Relaxed structures from a DFT study of Se on Ge's site at the Lomer edge dislocation in Ge (Fd-3m)

They can include metastable forms and reference structures, such as a clean host or a free molecule. Learned potentials proposed many of the starting structures, and made any amorphous part.

The defect in the dipole's cell (Ge559Se, charge +2), relaxed in r2SCAN:
560
Lattice="19.962 -20.1924 -2.0262 19.9653 20.1924 1.9898 0 0 16.0607" pbc="T T T"
Ge 20.036 -18.036 -0.017
Ge 22.145 -16.586 -0.02
Ge 18.166 -16.528 -0.016
Ge 20.493 -12.266 -0.018
Ge 24.502 -12.27 -0.023
Ge 16.589 -12.195 -0.012
Ge 12.661 -12.06 -0.008
Ge 18.567 -10.784 -0.015
Ge 22.503 -10.816 -0.022
Ge 26.571 -10.847 -0.025
Ge 10.642 -10.747 -0.007
Ge 14.669 -10.746 -0.012
Ge 8.648 -6.768 -0.006
Ge 12.642 -6.765 -0.01
Ge 16.519 -6.602 -0.013
Ge 20.392 -6.489 -0.019
Ge 24.424 -6.453 -0.024
Ge 28.552 -6.312 -0.026
Ge 32.658 -6.311 -0.028
Ge 10.643 -5.47 -0.008
Ge 6.782 -5.262 -0.007
Ge 14.507 -5.26 -0.011
Ge 18.356 -5.052 -0.017
Ge 22.334 -5.032 -0.02
Ge 26.397 -4.96 -0.026
Ge 34.815 -4.961 -0.032
Ge 30.605 -4.781 -0.03
Ge 9.399 -1.309 -0.008
Ge 11.891 -1.309 -0.009
Ge 5.638 -0.821 -0.003
Ge 15.652 -0.818 -0.015
Ge 1.609 -0.745 -0.001
Ge 19.683 -0.744 -0.018
Ge 23.717 -0.698 -0.021
Ge 37.504 -0.696 -0.034
Ge 27.803 -0.578 -0.024
Ge 33.436 -0.566 -0.012
Ge 19.689 -19.441 1.994
Ge 22.337 -15.156 1.989
Ge 18.365 -15.125 1.999
Ge 20.403 -13.69 1.99
Ge 24.427 -13.736 1.984
Ge 16.538 -13.566 1.993
Ge 10.645 -9.416 2.003
Ge 14.663 -9.412 1.998
Ge 18.56 -9.392 1.994
Ge 22.5 -9.366 1.986
Ge 26.568 -9.344 1.983
Ge 30.607 -9.337 1.98
Ge 8.63 -8.097 2.002
Ge 12.657 -8.093 1.998
Ge 16.59 -7.971 1.995
Ge 20.49 -7.915 1.99
Ge 24.501 -7.918 1.984
Ge 28.582 -7.829 1.982
Ge 10.645 -4.17 2
Ge 6.872 -3.902 2.001
Ge 14.42 -3.9 1.997
Ge 18.17 -3.636 1.99
Ge 22.149 -3.6 1.987
Ge 26.258 -3.5 1.983
Ge 34.961 -3.502 1.977
Ge 30.595 -3.25 1.981
Ge 8.873 -2.596 1.999
Ge 12.417 -2.597 1.999
Ge 5.194 -2.217 2.004
Ge 16.096 -2.215 1.992
Ge 20.046 -2.15 1.99
Ge 24.065 -2.111 1.987
Ge 37.152 -2.112 1.972
Ge 28.234 -1.98 1.985
Ge 32.973 -1.991 1.977
Ge 8.273 1.972 2.002
Ge 13.016 1.973 1.995
Ge 4.1 2.114 2.006
Ge 17.188 2.115 1.991
Ge 21.211 2.157 1.988
Ge 25.157 2.215 1.987
Ge 36.062 2.2 1.976
Ge 28.84 2.584 1.984
Se 32.401 2.583 1.981
Ge 10.643 3.242 1.999
Ge 6.3 3.498 2.002
Ge 14.987 3.498 1.995
Ge 19.103 3.604 1.991
Ge 23.085 3.648 1.988
Ge 26.831 3.913 1.985
Ge 34.498 4.002 1.981
Ge 30.559 4.213 1.981
Ge 8.621 7.827 2
Ge 12.671 7.827 1.997
Ge 16.753 7.922 1.994
Ge 20.765 7.925 1.989
Ge 24.667 7.985 1.986
Ge 28.603 8.113 1.985
Ge 10.645 9.335 1.999
Ge 14.683 9.345 1.996
Ge 18.752 9.374 1.992
Ge 22.693 9.404 1.986
Ge 26.592 9.429 1.985
Ge 24.739 13.584 1.985
Ge 16.831 13.741 1.994
Ge 20.863 13.702 1.99
Ge 22.901 15.135 1.988
Ge 18.92 15.16 1.99
Ge 20.057 -18.035 4.001
Ge 22.159 -16.588 3.996
Ge 18.187 -16.542 4.004
Ge 20.492 -12.265 3.999
Ge 24.501 -12.27 3.992
Ge 16.586 -12.201 4.009
Ge 12.659 -12.064 4.02
Ge 10.642 -10.752 4.009
Ge 14.667 -10.751 4.005
Ge 18.564 -10.787 4
Ge 22.502 -10.816 3.994
Ge 26.57 -10.848 3.99
Ge 8.647 -6.769 4.01
Ge 12.642 -6.765 4.006
Ge 16.519 -6.602 4.003
Ge 20.392 -6.489 3.996
Ge 24.423 -6.452 3.992
Ge 28.552 -6.312 3.989
Ge 32.657 -6.311 3.987
Ge 10.643 -5.47 4.007
Ge 6.782 -5.262 4.008
Ge 14.507 -5.26 4.004
Ge 18.355 -5.052 3.999
Ge 22.334 -5.032 3.996
Ge 26.397 -4.959 3.992
Ge 34.813 -4.96 3.986
Ge 30.604 -4.782 3.991
Ge 9.399 -1.309 4.007
Ge 11.891 -1.31 4.006
Ge 5.638 -0.821 4.012
Ge 15.652 -0.819 4
Ge 1.61 -0.746 4.013
Ge 19.683 -0.744 3.998
Ge 23.717 -0.698 3.996
Ge 37.506 -0.698 3.98
Ge 27.802 -0.576 3.992
Ge 33.436 -0.567 3.966
Ge 7.866 0.557 4.01
Ge 13.423 0.558 4.002
Ge 3.763 0.697 4.014
Ge 17.527 0.698 3.999
Ge 21.567 0.752 3.996
Ge 25.588 0.826 4
Ge 35.639 0.832 4.001
Ge 29.314 1.316 4.013
Ge 10.646 4.777 4.006
Ge 6.437 4.959 4.01
Ge 14.856 4.959 4.002
Ge 18.92 5.037 3.998
Ge 22.898 5.062 3.996
Ge 26.747 5.27 3.995
Ge 34.468 5.302 4.032
Ge 30.644 5.484 4.023
Ge 8.594 6.309 4.008
Ge 12.696 6.309 4.005
Ge 16.827 6.456 4.001
Ge 20.858 6.497 3.997
Ge 24.733 6.615 3.991
Ge 28.619 6.764 3.978
Ge 32.615 6.813 3.993
Ge 14.684 10.848 4.004
Ge 18.755 10.826 4
Ge 22.696 10.797 3.994
Ge 26.596 10.768 3.992
Ge 24.669 12.214 3.992
Ge 16.751 12.274 4.002
Ge 20.765 12.275 3.997
Ge 12.669 12.363 4.005
Ge 19.108 16.592 3.999
Ge 23.088 16.552 3.996
Ge 21.21 18.039 3.996
Ge 31.804 1.228 4.11
Ge 19.689 -19.443 6.008
Ge 22.338 -15.155 6.004
Ge 18.363 -15.124 6.011
Ge 20.401 -13.693 6.005
Ge 24.427 -13.736 6
Ge 16.524 -13.576 6.013
Ge 10.643 -9.418 6.017
Ge 14.663 -9.414 6.013
Ge 18.559 -9.393 6.008
Ge 22.499 -9.365 6.001
Ge 26.568 -9.344 5.998
Ge 30.607 -9.337 5.996
Ge 8.63 -8.098 6.017
Ge 12.656 -8.096 6.013
Ge 16.589 -7.972 6.01
Ge 20.489 -7.916 6.004
Ge 24.501 -7.918 6
Ge 28.582 -7.829 5.998
Ge 10.644 -4.171 6.015
Ge 6.871 -3.902 6.016
Ge 14.419 -3.9 6.012
Ge 18.17 -3.636 6.005
Ge 22.149 -3.6 6.003
Ge 26.259 -3.497 5.999
Ge 34.948 -3.488 5.986
Ge 30.597 -3.239 5.994
Ge 8.872 -2.596 6.014
Ge 12.416 -2.598 6.014
Ge 5.192 -2.217 6.019
Ge 16.096 -2.215 6.008
Ge 20.046 -2.151 6.006
Ge 24.065 -2.111 6.006
Ge 37.148 -2.109 5.991
Ge 28.23 -1.973 6.007
Ge 32.966 -1.96 5.999
Ge 8.276 1.972 6.017
Ge 13.016 1.972 6.01
Ge 4.11 2.113 6.022
Ge 17.183 2.114 6.006
Ge 21.202 2.158 6.004
Ge 25.145 2.222 6.006
Ge 36.084 2.225 6.006
Ge 28.823 2.615 6.021
Ge 32.387 2.63 6.032
Ge 10.645 3.241 6.014
Ge 6.306 3.498 6.017
Ge 14.985 3.498 6.01
Ge 19.097 3.605 6.006
Ge 23.075 3.648 6.005
Ge 26.817 3.913 6.004
Ge 34.406 3.904 6.013
Ge 30.6 4.18 6.023
Ge 8.621 7.827 6.015
Ge 12.671 7.827 6.012
Ge 16.753 7.922 6.009
Ge 20.766 7.924 6.004
Ge 24.669 7.984 6.001
Ge 28.609 8.099 5.994
Ge 10.645 9.335 6.014
Ge 14.683 9.345 6.011
Ge 18.753 9.373 6.007
Ge 22.694 9.402 6.001
Ge 26.598 9.42 5.993
Ge 24.739 13.585 6
Ge 16.83 13.741 6.01
Ge 20.862 13.703 6.005
Ge 22.9 15.135 6.003
Ge 18.92 15.161 6.006
Ge 20.054 -18.034 8.014
Ge 22.158 -16.589 8.01
Ge 18.18 -16.545 8.014
Ge 20.492 -12.265 8.013
Ge 24.501 -12.269 8.007
Ge 16.588 -12.202 8.018
Ge 12.66 -12.073 8.021
Ge 10.643 -10.756 8.023
Ge 14.665 -10.755 8.019
Ge 18.563 -10.788 8.015
Ge 22.502 -10.817 8.009
Ge 26.57 -10.847 8.006
Ge 8.646 -6.769 8.025
Ge 12.641 -6.767 8.02
Ge 16.518 -6.602 8.017
Ge 20.391 -6.49 8.011
Ge 24.424 -6.451 8.007
Ge 28.554 -6.308 8.003
Ge 32.657 -6.308 8.001
Ge 10.642 -5.472 8.022
Ge 6.782 -5.262 8.024
Ge 14.506 -5.261 8.019
Ge 18.355 -5.052 8.014
Ge 22.333 -5.033 8.011
Ge 26.397 -4.958 8.007
Ge 34.81 -4.952 7.998
Ge 30.605 -4.776 8.004
Ge 9.399 -1.309 8.022
Ge 11.891 -1.31 8.021
Ge 5.638 -0.821 8.027
Ge 15.651 -0.819 8.015
Ge 1.61 -0.746 8.03
Ge 19.682 -0.744 8.013
Ge 23.717 -0.693 8.011
Ge 37.501 -0.692 7.998
Ge 27.814 -0.555 8.01
Ge 33.397 -0.55 8.007
Ge 7.866 0.557 8.025
Ge 13.422 0.558 8.018
Ge 3.764 0.696 8.029
Ge 17.526 0.698 8.014
Ge 21.564 0.752 8.011
Ge 25.59 0.825 8.012
Ge 35.626 0.824 8.006
Ge 29.354 1.307 8.015
Ge 31.844 1.297 8.017
Ge 10.646 4.776 8.021
Ge 6.437 4.96 8.025
Ge 14.855 4.959 8.018
Ge 18.917 5.038 8.014
Ge 22.894 5.065 8.012
Ge 26.741 5.275 8.012
Ge 34.474 5.28 8.012
Ge 30.61 5.497 8.018
Ge 8.594 6.309 8.023
Ge 12.696 6.309 8.02
Ge 16.826 6.456 8.017
Ge 20.855 6.499 8.013
Ge 24.729 6.616 8.009
Ge 28.605 6.78 8.009
Ge 32.61 6.785 8.007
Ge 14.684 10.849 8.019
Ge 18.755 10.826 8.015
Ge 22.696 10.797 8.008
Ge 26.598 10.763 8.003
Ge 24.671 12.21 8.004
Ge 16.751 12.274 8.017
Ge 20.765 12.275 8.011
Ge 12.669 12.364 8.021
Ge 19.104 16.594 8.014
Ge 23.086 16.551 8.012
Ge 21.208 18.04 8.012
Ge 19.689 -19.443 10.019
Ge 22.338 -15.155 10.017
Ge 18.363 -15.124 10.018
Ge 20.401 -13.693 10.018
Ge 24.427 -13.736 10.015
Ge 16.524 -13.576 10.024
Ge 10.643 -9.419 10.029
Ge 14.663 -9.414 10.024
Ge 18.558 -9.394 10.023
Ge 22.5 -9.365 10.016
Ge 26.569 -9.343 10.013
Ge 30.608 -9.335 10.011
Ge 8.629 -8.098 10.032
Ge 12.656 -8.096 10.029
Ge 16.589 -7.972 10.025
Ge 20.489 -7.917 10.021
Ge 24.501 -7.917 10.014
Ge 28.583 -7.827 10.012
Ge 10.644 -4.171 10.03
Ge 6.871 -3.902 10.031
Ge 14.42 -3.9 10.026
Ge 18.17 -3.636 10.02
Ge 22.15 -3.599 10.017
Ge 26.262 -3.495 10.014
Ge 34.952 -3.494 10.008
Ge 30.602 -3.238 10.011
Ge 8.872 -2.596 10.029
Ge 12.417 -2.598 10.029
Ge 5.193 -2.218 10.035
Ge 16.096 -2.215 10.023
Ge 20.046 -2.151 10.02
Ge 24.065 -2.111 10.018
Ge 37.15 -2.113 10.003
Ge 28.232 -1.972 10.015
Ge 32.976 -1.977 10.008
Ge 8.276 1.972 10.032
Ge 13.015 1.972 10.025
Ge 4.11 2.113 10.036
Ge 17.182 2.115 10.021
Ge 21.201 2.159 10.018
Ge 25.146 2.224 10.017
Ge 36.073 2.228 10.006
Ge 28.831 2.611 10.014
Ge 32.382 2.611 10.012
Ge 10.644 3.241 10.029
Ge 6.306 3.498 10.032
Ge 14.984 3.498 10.025
Ge 19.096 3.605 10.021
Ge 23.074 3.647 10.019
Ge 26.824 3.907 10.014
Ge 34.39 3.906 10.01
Ge 30.608 4.178 10.012
Ge 8.621 7.828 10.031
Ge 12.671 7.828 10.028
Ge 16.752 7.923 10.024
Ge 20.763 7.926 10.02
Ge 24.665 7.987 10.016
Ge 28.596 8.115 10.014
Ge 10.645 9.335 10.03
Ge 14.682 9.346 10.027
Ge 18.751 9.375 10.023
Ge 22.691 9.405 10.017
Ge 26.589 9.431 10.015
Ge 24.741 13.579 10.015
Ge 16.828 13.746 10.022
Ge 20.862 13.702 10.02
Ge 22.902 15.132 10.018
Ge 18.92 15.161 10.021
Ge 20.057 -18.036 12.026
Ge 22.159 -16.589 12.024
Ge 18.187 -16.543 12.023
Ge 20.492 -12.265 12.026
Ge 24.501 -12.27 12.022
Ge 16.586 -12.202 12.028
Ge 12.659 -12.065 12.023
Ge 10.642 -10.753 12.038
Ge 14.667 -10.751 12.033
Ge 18.563 -10.788 12.032
Ge 22.502 -10.816 12.023
Ge 26.57 -10.847 12.021
Ge 8.647 -6.769 12.04
Ge 12.642 -6.765 12.035
Ge 16.518 -6.602 12.032
Ge 20.392 -6.488 12.026
Ge 24.424 -6.451 12.022
Ge 28.554 -6.308 12.02
Ge 32.657 -6.308 12.018
Ge 10.643 -5.47 12.037
Ge 6.782 -5.262 12.039
Ge 14.507 -5.26 12.034
Ge 18.355 -5.052 12.029
Ge 22.334 -5.032 12.025
Ge 26.397 -4.958 12.02
Ge 34.81 -4.952 12.017
Ge 30.606 -4.776 12.017
Ge 9.399 -1.31 12.037
Ge 11.891 -1.31 12.036
Ge 5.638 -0.821 12.043
Ge 15.651 -0.819 12.03
Ge 1.61 -0.747 12.043
Ge 19.682 -0.744 12.028
Ge 23.717 -0.694 12.024
Ge 37.501 -0.694 12.009
Ge 27.814 -0.556 12.02
Ge 33.398 -0.551 12.01
Ge 7.866 0.556 12.04
Ge 13.422 0.558 12.033
Ge 3.764 0.696 12.043
Ge 17.526 0.698 12.028
Ge 21.565 0.752 12.025
Ge 25.59 0.825 12.022
Ge 35.627 0.823 12.005
Ge 29.353 1.306 12.013
Ge 31.844 1.296 12.008
Ge 10.646 4.776 12.037
Ge 6.437 4.96 12.04
Ge 14.855 4.959 12.033
Ge 18.917 5.038 12.028
Ge 22.894 5.064 12.025
Ge 26.741 5.275 12.017
Ge 34.474 5.28 12.009
Ge 30.61 5.496 12.006
Ge 8.594 6.309 12.038
Ge 12.696 6.309 12.035
Ge 16.825 6.456 12.032
Ge 20.855 6.498 12.027
Ge 24.729 6.616 12.022
Ge 28.605 6.78 12.019
Ge 32.61 6.784 12.015
Ge 18.753 10.83 12.031
Ge 22.696 10.797 12.026
Ge 26.598 10.764 12.028
Ge 14.684 10.851 12.034
Ge 24.67 12.211 12.026
Ge 16.748 12.281 12.032
Ge 20.765 12.276 12.028
Ge 12.669 12.366 12.036
Ge 19.106 16.593 12.03
Ge 23.087 16.551 12.026
Ge 21.21 18.038 12.026
Ge 19.688 -19.441 14.034
Ge 22.337 -15.156 14.033
Ge 18.365 -15.126 14.03
Ge 20.403 -13.69 14.033
Ge 24.427 -13.736 14.03
Ge 16.537 -13.568 14.044
Ge 10.645 -9.416 14.044
Ge 14.663 -9.412 14.039
Ge 18.56 -9.392 14.037
Ge 22.5 -9.365 14.031
Ge 26.569 -9.343 14.028
Ge 30.608 -9.336 14.026
Ge 8.63 -8.097 14.048
Ge 12.657 -8.093 14.043
Ge 16.59 -7.971 14.04
Ge 20.49 -7.915 14.035
Ge 24.501 -7.918 14.029
Ge 28.582 -7.829 14.026
Ge 10.644 -4.17 14.045
Ge 6.871 -3.901 14.046
Ge 14.42 -3.9 14.042
Ge 18.17 -3.636 14.036
Ge 22.149 -3.599 14.032
Ge 26.26 -3.498 14.028
Ge 34.95 -3.488 14.03
Ge 30.599 -3.24 14.027
Ge 8.872 -2.595 14.045
Ge 12.416 -2.597 14.044
Ge 5.192 -2.217 14.05
Ge 16.097 -2.215 14.038
Ge 20.046 -2.151 14.035
Ge 24.065 -2.111 14.031
Ge 37.148 -2.108 14.017
Ge 28.231 -1.975 14.022
Ge 32.968 -1.962 14.016
Ge 8.276 1.972 14.047
Ge 13.015 1.972 14.04
Ge 17.183 2.114 14.036
Ge 21.202 2.158 14.033
Ge 25.146 2.221 14.028
Ge 36.085 2.223 14.007
Ge 28.822 2.615 14.006
Ge 32.387 2.628 13.993
Ge 10.645 3.241 14.044
Ge 6.305 3.498 14.047
Ge 14.985 3.498 14.04
Ge 19.097 3.605 14.036
Ge 23.075 3.648 14.033
Ge 26.817 3.914 14.024
Ge 34.407 3.903 14.008
Ge 30.6 4.179 14.001
Ge 8.621 7.828 14.046
Ge 12.671 7.828 14.043
Ge 16.753 7.923 14.039
Ge 20.765 7.925 14.034
Ge 24.669 7.983 14.031
Ge 28.608 8.098 14.035
Ge 10.645 9.335 14.044
Ge 14.683 9.346 14.041
Ge 18.752 9.375 14.037
Ge 22.694 9.402 14.033
Ge 26.598 9.42 14.038
Ge 24.738 13.585 14.031
Ge 16.827 13.747 14.043
Ge 20.861 13.703 14.037
Ge 22.9 15.136 14.034
Ge 18.919 15.162 14.037
Ge 4.11 2.113 14.051
Ge 31.801 1.227 15.914
Ge 13.423 0.558 16.048
Ge 17.527 0.698 16.044
Ge 21.567 0.752 16.04
Ge 25.589 0.825 16.036
Ge 35.637 0.833 16.012
Ge 29.31 1.316 16.015
Ge 14.856 4.959 16.048
Ge 18.92 5.037 16.044
Ge 22.898 5.063 16.04
Ge 26.748 5.269 16.034
Ge 34.468 5.3 15.989
Ge 30.644 5.485 16.001
Ge 16.827 6.456 16.047
Ge 20.858 6.498 16.043
Ge 24.734 6.614 16.041
Ge 32.617 6.813 16.031
Ge 14.684 10.849 16.049
Ge 18.755 10.826 16.046
Ge 22.696 10.797 16.04
Ge 26.596 10.768 16.039
Ge 24.669 12.214 16.038
Ge 16.751 12.274 16.047
Ge 20.765 12.275 16.042
Ge 12.669 12.364 16.05
Ge 19.104 16.595 16.046
Ge 23.086 16.553 16.042
Ge 21.208 18.04 16.042
Ge 7.866 0.557 16.055
Ge 3.763 0.697 16.059
Ge 10.646 4.777 16.051
Ge 6.437 4.959 16.055
Ge 8.594 6.309 16.053
Ge 12.697 6.309 16.05
Ge 28.619 6.765 16.052
